Compound; Symmetry; System; Method; Remark; Result
SrCa2YSe4; P2/m; neutral Ca-on-Y antisite (CaY), supercell size: 32 atoms, reference: pure elements; mBEEF; doubtful: it includes the strain energy of another functional's geometry; energy of formation -0.87 eV
PtZn2Al; P6_3/mmc; neutral Pt-on-Zn antisite (PtZn), supercell size: 32 atoms, reference: pure elements; optB88-vdW; doubtful: it includes the strain energy of another functional's geometry; energy of formation -0.54 eV
scheelite-type ScVO4; I4_1/a; Pb substitutional on vanadium (Pb_V), on 1 of 4 sublattice sites; DFT-LDA; doubtful; "net magnetic moment of the simulation cell (spin only) 0.000 μ_B; maximum site-projected spin moment 0.000 μ_B"
Zr2ZnAl; I4/mmm; -; GGA-PBEsol; -; wavenumber of the lowest-lying optical phonon at the Brillouin zone centre (negative if imaginary) 145.6 cm-1
Hf5Ta2C7; P-1; neutral C vacancy (VC) (next to 5 Hf and 1 Ta), supercell size: 28 atoms, reference: pure elements; GGA-PBEsol; -; energy of formation 1.26 eV
SrMg2O3(100); Immm; 5.0 Å thick layer; HSE06 hybrid DFT; -; "mean NN distance 2.057 Å; slab thickness d between the centres of the outermost atoms 3.632 Å; min. internuclear distance 1.914 Å"
AgGaSeS; Pc; -; SevenNet-0 (machine-learned potential); -; cell volume per atom 24.0 Å^3/atom
CsGaBiH(11-20); P3m1; 11.3 Å thick layer; HISS; -; calculated minimum direct band gap 1.841 eV
CaZn(110); Pm-3m; 15.3 Å thick layer; r2SCAN meta-GGA; -; work function 3.10 eV
CaAsP; Pm; -; MACE-MPA-0 (machine-learned potential); -; bulk modulus B0 48 GPa
In5GaPSb5; Cm; Cd substitutional on In (CdIn) (site 1 of 5), on 1 of 15 sublattice sites; r²SCAN+rVV10+SOC; doubtful: it includes the strain energy of another functional's geometry; substitution energy E_sub 0.50 eV
ordered Ta0.5Nb0.5Se4(100); P422; 17.6 Å thick layer; GGA-PBEsol; -; mean density of states in a window of roughly ±0.2 eV centred on EF 0.292 states/eV per atom
NbCuSn(010); Pnma; 7.8 Å thick layer; BEEF-vdW; -; mean density of states in a window of roughly ±0.2 eV centred on EF 0.566 states/eV per atom
Li4S3OH4; Pm; -; GGA-PBEsol; doubtful: the cell and its end members may not have kept one structure; alloy formation enthalpy from the Ama2 parent compounds LiOH and LiSH 18.91 meV per atom
Hf2Nb2TiC5; R3m; Mn substitutional on Ti (MnTi), on 1 of 4 sublattice sites; MACE-MPA-0 (machine-learned potential); -; substitution energy E_sub 2.89 eV
Cu3Si; -; thin film exposing the (0001) face, approximately 8 Å thick; GGA-PBEsol; doubtful: the k-mesh, or the interpolation on it, may be too coarse; work function 4.86 eV